{"formula": "alpha-quartz SiO2", "sg": "P3221", "case": "Ga on Si's site next to S on O's site, charge 0, spin 1/2, about C1 symmetry, nucleus: Si with 3 O at 1.59 to 1.60 Å and 1 S at 2.12 Å, 2.12 Å from the atom with the most spin", "xc": "DD-PBE0 on HSE06 geometries", "remark": "the isotropic part lacks core polarization", "Fermi-contact hyperfine coupling a for silicon-29 [MHz]": 26.0, "b(²⁹Si) (A∥ = a + 2b) [MHz]": 0.59}
{"formula": "monoclinic HfO2", "sg": "P21/c", "case": "Sr on Hf's site next to a vacancy of O, charge -1, spin 1/2, on the O site with 3 Hf at a mean 2.08 Å, about C1 symmetry, nucleus: O with 3 Hf at 2.05 to 2.16 Å, 3.72 Å from the atom with the most spin", "xc": "HSE06", "smallest-magnitude principal value of the ¹⁷O hyperfine tensor [MHz]": -8.07, "¹⁷O principal hyperfine coupling constant (middle by magnitude) [MHz]": -8.46, "¹⁷O principal hyperfine coupling constant (largest in magnitude) [MHz]": -13.0, "A_iso^core(¹⁷O) [MHz]": 0.79}